DFT results

rev-vdW-DF2 on r2SCAN+rVV10 geometries run on one Ti atom on suspended single-layer 1H-MoSe₂ containing one Mo vacancy (remark: the same calculation in r2SCAN+rVV10 missed its lab check) finished: E_sheet + E_free atom − E_sheet+atom at the most stable site = 11.47 eV, most favourable site energy, adatom on the perfect sheet taken as zero = -9.30 eV
rev-vdW-DF2 on r2SCAN+rVV10 geometries run on one Sn atom on a substrate-free 1T-ZrS₂ single layer with an isolated S vacancy in the upper atomic plane of S (remark: the same calculation in r2SCAN+rVV10 missed its lab check) finished: E_sheet + E_free atom − E_sheet+atom at the most stable site = 3.05 eV, energy at the penetration transition state, referenced to the free atom = 0.14 eV, most favourable site energy, adatom on the perfect sheet taken as zero = -0.38 eV, transition-state energy for passing through the sheet, relative to an adatom on the pristine sheet = 2.82 eV
rev-vdW-DF2 on r2SCAN+rVV10 geometries run on one K atom on defect-free freestanding single-layer 1T-HfSe₂ (remark: the same calculation in r2SCAN+rVV10 missed its lab check) finished: E_sheet + E_free atom − E_sheet+atom at the most stable site = 2.50 eV
r2SCAN+rVV10 on rev-vdW-DF2 geometries run on one palladium atom on an unsupported 1H-phase NbS₂ monolayer with one sulfur vacancy on the upper side (remark: this method missed its lab check; noisy, as this method makes the sheet falsely magnetic) finished: E_sheet + E_free atom − E_sheet+atom at the most stable site = 4.03 eV, energy at the penetration transition state, referenced to the free atom = -1.91 eV, most favourable site energy, adatom on the perfect sheet taken as zero = -0.73 eV, transition-state energy for passing through the sheet, relative to an adatom on the pristine sheet = 1.39 eV
PBEsol on rescaled r2SCAN geometries run on Cu [Fm3̄m], Mg_Cu-C_i pair, separated by 4.04 Å, 1 host atom adjacent to both, 6 Cu around C, 108-site supercell (remark: not checked against measurements) finished: Eb (positive if bound) = 0.007 eV
rev-vdW-DF2 on r2SCAN+rVV10 geometries run on Mo single atom on free-standing 1L h-BN with a four-atom vacancy cluster (one N plus three neighbours) terminated by 6 H, one per rim atom (remark: the same calculation in r2SCAN+rVV10 missed its lab check; a lower state that displaces an atom of the sheet isn't counted) finished: E_sheet + E_free atom − E_sheet+atom at the most stable site = 0.33 eV, most favourable site energy, adatom on the perfect sheet taken as zero = -0.07 eV
HSE06+rVV10 on r2SCAN+rVV10 geometries run on one Na atom on free-standing monolayer h-BN with a four-atom hole (one N and its three neighbours) (remark: the same calculation in r2SCAN+rVV10 missed its lab check) finished: E_sheet + E_free atom − E_sheet+atom at the most stable site = 4.06 eV, energy at the penetration transition state, referenced to the free atom = -3.92 eV, most favourable site energy, adatom on the perfect sheet taken as zero = -3.93 eV, transition-state energy for passing through the sheet, relative to an adatom on the pristine sheet = -3.78 eV
r2SCAN+rVV10 run on single Ga atom on freestanding 1H-WSe₂ monolayer with an Se divacancy formed by removing the top and bottom Se atoms of one column (remark: this method missed its lab check) finished: E_sheet + E_free atom − E_sheet+atom at the most stable site = 2.21 eV, energy at the penetration transition state, referenced to the free atom = 0.02 eV, energy change on moving one Ga atom from the bulk to its most stable site = 0.82 eV, energy at the through-sheet saddle point with respect to bulk gallium = 3.05 eV, most favourable site energy, adatom on the perfect sheet taken as zero = -1.36 eV, transition-state energy for passing through the sheet, relative to an adatom on the pristine sheet = 0.87 eV
HSE06+rVV10 on r2SCAN+rVV10 geometries run on Ru adatom on free-standing graphene with a tetravacancy (one C and its three nearest neighbours removed) (remark: the same calculation in r2SCAN+rVV10 missed its lab check) finished: E_sheet + E_free atom − E_sheet+atom at the most stable site = 5.36 eV, most favourable site energy, adatom on the perfect sheet taken as zero = -4.00 eV
HSE06+rVV10 on r2SCAN+rVV10 geometries run on single Ti atom on free-standing graphene with a three-atom vacancy (remark: the same calculation in r2SCAN+rVV10 missed its lab check) finished: E_sheet + E_free atom − E_sheet+atom at the most stable site = 7.98 eV, most favourable site energy, adatom on the perfect sheet taken as zero = -6.63 eV
rev-vdW-DF2 on r2SCAN+rVV10 geometries run on one Al atom on free-standing pristine monolayer h-BN, at 4% biaxial tension (remark: the same calculation in r2SCAN+rVV10 missed its lab check) finished: E_sheet + E_free atom − E_sheet+atom at the most stable site = 0.39 eV, energy at the penetration transition state, referenced to the free atom = 4.60 eV
rev-vdW-DF2 on r2SCAN+rVV10 geometries run on one Pb atom on free-standing monolayer 1H-MoS2 with a vacancy of one Mo and three of its S neighbours (cut from the upper face) (remark: the same calculation in r2SCAN+rVV10 missed its lab check) finished: E_sheet + E_free atom − E_sheet+atom at the most stable site = 3.35 eV, energy at the penetration transition state, referenced to the free atom = -1.64 eV, most favourable site energy, adatom on the perfect sheet taken as zero = -2.18 eV, transition-state energy for passing through the sheet, relative to an adatom on the pristine sheet = -0.48 eV
rev-vdW-DF2 on r2SCAN+rVV10 geometries run on one Rh adatom on free-standing graphene with an isolated C vacancy at a biaxial tensile strain of 6% (remark: the same calculation in r2SCAN+rVV10 missed its lab check) finished: E_sheet + E_free atom − E_sheet+atom at the most stable site = 9.66 eV, energy at the penetration transition state, referenced to the free atom = -8.27 eV, most favourable site energy, adatom on the perfect sheet taken as zero = -7.28 eV, transition-state energy for passing through the sheet, relative to an adatom on the pristine sheet = -5.89 eV
rev-vdW-DF2 run on one Fe atom on free-standing monolayer 1H-TaS2 with one Ta vacancy (remark: the same calculation in r2SCAN+rVV10 missed its lab check) finished: E_sheet + E_free atom − E_sheet+atom at the most stable site = 8.80 eV, energy change on moving one Fe atom from the bulk to its most stable site = -3.77 eV, most favourable site energy, adatom on the perfect sheet taken as zero = -4.47 eV
HSE06+rVV10 on r2SCAN+rVV10 geometries run on one In atom on free-standing pristine hexagonal bilayer SiO2 (remark: the same calculation in r2SCAN+rVV10 missed its lab check) finished: E_sheet + E_free atom − E_sheet+atom at the most stable site = 0.21 eV, energy at the penetration transition state, referenced to the free atom = 1.17 eV
HSE06+rVV10 on r2SCAN+rVV10 geometries run on one Cs atom on a perfect, vacancy-free 1H-WSe₂ ML sheet (freestanding) (remark: the same calculation in r2SCAN+rVV10 missed its lab check) finished: E_sheet + E_free atom − E_sheet+atom at the most stable site = 1.41 eV, energy at the penetration transition state, referenced to the free atom = 9.64 eV
HSE06+rVV10 on r2SCAN+rVV10 geometries run on single Ir atom on freestanding InSe monolayer with one Se vacancy in the top Se layer (remark: the same calculation in r2SCAN+rVV10 missed its lab check) finished: E_sheet + E_free atom − E_sheet+atom at the most stable site = 7.10 eV, energy at the penetration transition state, referenced to the free atom = -3.60 eV
rev-vdW-DF2 on r2SCAN+rVV10 geometries run on one cobalt atom on free-standing monolayer 1H-WS₂ with a vacancy of one tungsten and all its six sulfur neighbours (remark: the same calculation in r2SCAN+rVV10 missed its lab check; the empty opening is metastable) finished: E_sheet + E_free atom − E_sheet+atom at the most stable site = 6.10 eV, most favourable site energy, adatom on the perfect sheet taken as zero = -3.59 eV
r2SCAN+rVV10 run on one Ta atom on suspended single-layer 1H-WS₂ containing one W vacancy (remark: this method missed its lab check) finished: E_sheet + E_free atom − E_sheet+atom at the most stable site = 15.72 eV, energy change on moving one Ta atom from the bulk to its most stable site = -7.41 eV, most favourable site energy, adatom on the perfect sheet taken as zero = -13.37 eV
rev-vdW-DF2 on r2SCAN+rVV10 geometries run on single Ti atom on freestanding 1T-TiS₂ monolayer with two S vacancies at nearest sites on opposite faces (remark: the same calculation in r2SCAN+rVV10 missed its lab check; includes a lasting relaxation of the sheet; the empty opening is metastable) finished: E_sheet + E_free atom − E_sheet+atom at the most stable site = 5.68 eV, energy at the penetration transition state, referenced to the free atom = -4.72 eV, most favourable site energy, adatom on the perfect sheet taken as zero = 0.25 eV, transition-state energy for passing through the sheet, relative to an adatom on the pristine sheet = 1.21 eV
RPBE on r2SCAN+rVV10 geometries run on Pb adatom on porous free-standing graphene lacking one six-atom ring, with 6 in-plane N atoms taking the place of the rim atoms (remark: the same calculation in r2SCAN+rVV10 missed its lab check) finished: E_sheet + E_free atom − E_sheet+atom at the most stable site = 3.98 eV, most favourable site energy, adatom on the perfect sheet taken as zero = -4.01 eV
HSE06+rVV10 on r2SCAN+rVV10 geometries run on one Zn atom on freestanding graphene containing a 55-77 Stone-Wales defect (remark: the same calculation in r2SCAN+rVV10 missed its lab check) finished: E_sheet + E_free atom − E_sheet+atom at the most stable site = 0.18 eV, energy at the penetration transition state, referenced to the free atom = 5.93 eV, most favourable site energy, adatom on the perfect sheet taken as zero = -0.03 eV, transition-state energy for passing through the sheet, relative to an adatom on the pristine sheet = 6.08 eV
r2SCAN meta-GGA run on Rh [Fm-3m], Al-C pair (Al on Rh's site and interstitial C), 108-site supercell, 3.36 Å apart, sharing 3 host neighbours, C beside 6 Rh (remark: not checked against measurements) finished: Eb (positive if bound) = 0.111 eV
r2SCAN meta-GGA run on Al [Fm-3m], B-O pair (interstitial B and interstitial O), 108-site supercell, 2.62 Å apart, sharing no host neighbours, B beside 4 Al, O beside 4 Al (remark: not checked against measurements) finished: Eb (positive if bound) = -0.564 eV
HSE06+rVV10 on r2SCAN+rVV10 geometries run on Pd single atom on defective free-standing 1H-MoSe₂ monolayer with a four-atom vacancy (1 Mo + 3 neighbouring Se) cut from the upper side (remark: the same calculation in r2SCAN+rVV10 missed its lab check) finished: E_sheet + E_free atom − E_sheet+atom at the most stable site = 4.60 eV, energy at the penetration transition state, referenced to the free atom = -4.05 eV, most favourable site energy, adatom on the perfect sheet taken as zero = -2.53 eV, transition-state energy for passing through the sheet, relative to an adatom on the pristine sheet = -1.98 eV
rev-vdW-DF2 on r2SCAN+rVV10 geometries run on one Re atom on free-standing graphene with a hexavacancy (one ring removed) (remark: the same calculation in r2SCAN+rVV10 missed its lab check; a second code binds it more weakly) finished: E_sheet + E_free atom − E_sheet+atom at the most stable site = 9.14 eV
HSE06+rVV10 on r2SCAN+rVV10 geometries run on one Zn atom on free-standing monolayer 1H-MoS2 with two S vacancies, one in each face and as close as they can be (remark: the same calculation in r2SCAN+rVV10 missed its lab check) finished: E_sheet + E_free atom − E_sheet+atom at the most stable site = 0.94 eV, energy at the penetration transition state, referenced to the free atom = 1.71 eV, most favourable site energy, adatom on the perfect sheet taken as zero = -0.73 eV, transition-state energy for passing through the sheet, relative to an adatom on the pristine sheet = 1.92 eV
r2SCAN+rVV10 run on one Ga atom on free-standing graphene with a single C vacancy whose 3 rim atoms are replaced by N (remark: this method missed its lab check) finished: E_sheet + E_free atom − E_sheet+atom at the most stable site = 4.51 eV, energy at the penetration transition state, referenced to the free atom = -1.49 eV, energy change on moving one Ga atom from the bulk to its most stable site = -1.48 eV, energy at the through-sheet saddle point with respect to bulk gallium = 1.54 eV, most favourable site energy, adatom on the perfect sheet taken as zero = -3.53 eV, transition-state energy for passing through the sheet, relative to an adatom on the pristine sheet = -0.51 eV
r2SCAN+rVV10 run on In adatom on a free-standing 1H-WSe₂ monolayer with a nearest-neighbour Se divacancy in the top layer (remark: this method missed its lab check) finished: E_sheet + E_free atom − E_sheet+atom at the most stable site = 2.34 eV, energy at the penetration transition state, referenced to the free atom = 2.27 eV, energy change on moving one In atom from the bulk to its most stable site = 0.31 eV, energy at the through-sheet saddle point with respect to bulk indium = 4.91 eV, most favourable site energy, adatom on the perfect sheet taken as zero = -1.51 eV, transition-state energy for passing through the sheet, relative to an adatom on the pristine sheet = 3.09 eV
RPBE on r2SCAN+rVV10 geometries run on one Mo adatom on freestanding perfect 1H-MoS₂ monolayer with the in-plane lattice expanded by 6% biaxially (remark: the same calculation in r2SCAN+rVV10 missed its lab check) finished: E_sheet + E_free atom − E_sheet+atom at the most stable site = 3.39 eV
HSE06+rVV10 on r2SCAN+rVV10 geometries run on Zr single atom on defective free-standing 1H-WS₂ monolayer with a four-atom vacancy (1 W + 3 neighbouring S) cut from the upper side (remark: the same calculation in r2SCAN+rVV10 missed its lab check) finished: E_sheet + E_free atom − E_sheet+atom at the most stable site = 8.85 eV, most favourable site energy, adatom on the perfect sheet taken as zero = -6.50 eV
r2SCAN+rVV10 run on one Ir atom on free-standing monolayer h-BN with a four-atom hole (one N and its three neighbours) whose 6 rim atoms each carry one H (remark: this method missed its lab check; a lower state that displaces an atom of the sheet isn't counted) finished: E_sheet + E_free atom − E_sheet+atom at the most stable site = 1.25 eV, energy change on moving one Ir atom from the bulk to its most stable site = 6.33 eV, most favourable site energy, adatom on the perfect sheet taken as zero = -0.19 eV